First-principles data

VSi [P213] / r2SCAN meta-GGA / ρ: 5.02 g cm⁻³ / E$_{hull}$ (compound itself excluded from the hull): 104 meV atom⁻¹ / crystal binding energy relative to isolated atoms: 5.12 eV atom⁻¹ / density of states at the Fermi level: 0.42 per eV per atom